The initial uptake of tricarbonyl(trimethylenemethane)ruthenium after the inhibitor acetic acid (100 Pa; a layer with a one-molecule gap in each cell wherever it stays) on clean ruthenium (0001) versus OH-terminated amorphous TiO₂ (4.1 OH/nm²) (10 Pa precursor partial pressure) was studied in transition-state theory on optB88-vdW//r²SCAN+rVV10 (no better than guessing on published processes) (remark: r2SCAN+rVV10 missed its lab check on sticking probabilities; first steps on ideal surfaces, not a film's selectivity; one patch of a glass that a learned potential made; the limits are for a further step that takes 1 s or no time; this approach missed its lab check on selectivity; uptake on Ru(0001) is rough), where its lower limit of log10 r_uptake(Ru(0001)) − log10 r_uptake(TiO₂) at 250 °C equals -15.0, its lower limit of log10 r_uptake(Ru(0001)) − log10 r_uptake(TiO₂) at 350 °C equals -12.6, its upper end of the range of log10(rate on Ru(0001) / rate on TiO₂) for uptake at 250 °C equals -13.9 and its upper end of the range of log10(rate on Ru(0001) / rate on TiO₂) for uptake at 350 °C equals -9.6.

Within LAK on r²SCAN geometries, ZnO (hexagonal, P63mc) with 2.78% I occupancy on the O site (1.2×10²¹ cm⁻³) (periodic neutral impurities, r2SCAN lattice of the undoped host, spin-orbit coupling neglected) (remark: not checked against measurements) is found to have a change in VBM energy due to doping, with the host atom cores as reference of 0.022 eV, a spectral weight PKm(k) of the valence band edge state of 89 %, an I contribution to the valence band maximum of 2.1 %, a dopant-induced CB edge shift (host-core reference) of 0.046 eV, a retained spectral weight at the conduction band minimum (CBM) of 95 % and an I character at the bottom of the conduction band of 1.2 %.

Within rev-vdW-DF2, SiHI(ads) on Mo(110) (remark: some starts fell apart, so it may be short-lived) is found to have a minimum adsorbate–surface Si–Mo distance of 2.46 Å, a minimum adsorbate–surface H–Mo distance of 1.84 Å, a length of the Si–H bond in the adsorbed state of 1.71 Å and a length of the Si–I bond in the adsorbed state of 2.47 Å.

The etch step (*Si)3Si(OH) + HBr(g) → (*Si)3SiBr + H2O(g) (HBr replacing OH) on Si(111), with one OH on each top Si atom (1.15 nm² cell) was studied in RPBE//r²SCAN+rVV10 (remark: not checked against measurements), where its E(separated products) − E(separated reactants) equals -0.18 eV, its energy of the adsorbed products relative to the separated reactants equals 0.19 eV and its E_des of the gaseous product equals -0.37 eV.

Within transition-state theory on ωB97M-V//r²SCAN+rVV10, the reaction O-H* + RuCp2 → O-Ru(C5H5)* + CpH (RuCp2 = bis(cyclopentadienyl)ruthenium) on hydroxylated ZrO₂(-111) in the monoclinic phase, with 4.5 bridging OH/nm² (1.33 nm² slab cell, gas phase at 10 Pa) (remark: r2SCAN+rVV10 missed its lab check on sticking probabilities; an upper limit) is found to have a log10(net TOF / s⁻¹) at 150 °C, without competing reactions of -17.5, a log10(net TOF / s⁻¹) at 250 °C, without competing reactions of -14.2, a log10(net TOF / s⁻¹) at 350 °C, without competing reactions of -12.0 and a log10(net TOF / s⁻¹) at 450 °C, without competing reactions of -10.4.

Within r²SCAN+rVV10, Ga,Nb-codoped polar orthorhombic ZrO₂ (Pca2₁) with 3.12% Ga and 3.12% Nb on the cation sites (unstressed, disorder represented by a single Zr₃₀GaNbO₆₄ quasirandom cell) (remark: not checked against measurements) is found to have a unit-cell parameter a of 5.271 Å, a b-axis lattice constant of 5.048 Å and a c-axis lattice parameter of 5.073 Å.

O vacancy in amorphous In–Ga–O with a cation ratio In:Ga of 2:1 was studied in HSE (remark: a learned potential made the glass; probably too shallow; leaves out levels buried in the valence band; some of its traps are shallow in r2SCAN, and may ionise in a larger cell), where its σ of the occupied KS defect level over sites, charge 0 equals 0.40 eV.

Within r²SCAN ΔSCF on r²SCAN+rVV10 geometries, a Ru atom (in C14H17Ru; bonded to 10 C) of the adsorbed product of the step Ru(EtCp)2 → C14H17Ru* + H* (Ru(EtCp)2 dissociates at a C-H bond of an ethyl's CH3) on uncovered (111) face of iridium (at a coverage of 0.98/nm²) (remark: not checked against measurements; the product may have lower forms; less sure for a transition metal in a compound) is found to have an initial-state part of the Ru 3d5/2 shift (relative to Ru bonded to 10 C in gaseous Ru(EtCp)2, after adding the adsorbate-free surface's work function) of 2.08 eV.

an additional potassium atom in the amorphous GeO₂ matrix (charge q = +1, EF − E_VBM = Eg/2, mean of the per-cell minimum-energy sites) was studied in r²SCAN+rVV10 on r²SCAN geometries (remark: not checked against measurements; a learned potential made the glass), where its formation energy with μ_K = E(bulk K) equals -4.11 eV and its solution energy relative to a free K atom equals -5.03 eV.

Within rev-vdW-DF2, the reaction MoBr4(g) + 4 SiH3N(CH3)2(g) → MoSi2(s) + 4 CH3NCH2(g) + 2 SiBr2(g) + 8 H2(g) (remark: this method missed its lab check, putting depositions too far uphill) is found to have a ΔE_elec of reaction of 4.51 eV, a free energy change of the reaction at 200 °C, 1 bar of each gas of -1.82 eV, a free energy change of the reaction at 300 °C, 1 bar of each gas of -2.92 eV and a free energy change of the reaction at 400 °C, 1 bar of each gas of -4.04 eV.

bond cleavage in MoO(NH₃)Cl₄* yielding MoO(NH₂)Cl₄* and H* on the Mo/N-terminated (001) facet of β-phase Mo₂N was studied in harmonic transition-state theory on RPBE//rev-vdW-DF2 (remark: a much lower path may exist), where its log10 of the forward rate coefficient in s⁻¹ at 200 °C equals -16.2, its log10 of the forward rate coefficient in s⁻¹ at 300 °C equals -11.4, its log10 of the forward rate coefficient in s⁻¹ at 400 °C equals -8.0 and its log10 of the reverse rate coefficient in s⁻¹ per surface site at 300 °C, for unit coverages of the reacting species equals -5.6.

A Hf atom (in C2H10HfN3; bonded to 3 N, and to 3 N of the surface) of the adsorbed product of the step N-Hf(NH2)(NMe2)2* + NH3 → N-Hf(NH2)2(NMe2)* + HNMe2 (earlier: Hf(NMe2)4 binds at N-H and loses NMe2 as HNMe2, then NH3 replaces the grafted group's NMe2 with NH2, releasing HNMe2) on NH₂- and NH-covered beta-phase Si₃N₄(0001) (6.0 and 6.0 per nm², respectively) (at a coverage of 0.67/nm²) was studied in PBEsol ΔSCF on r²SCAN+rVV10 geometries (remark: not checked against measurements; the product may have lower forms; less sure for a transition metal in a compound), where its Hf 4f7/2 binding energy shift relative to Hf bonded to 4 N in gas-phase Hf(NMe2)4 equals -1.03 eV.